DFT results

## Ge1 Hf2 (space group I4/mcm, No. 140), at 6 GPa
SevenNet-0 (machine-learned potential) results
mean atomic volume: 18.7 A^3/atom

## cubic rubidium telluride
PBE results
mean atomic volume: 52.8 A^3/atom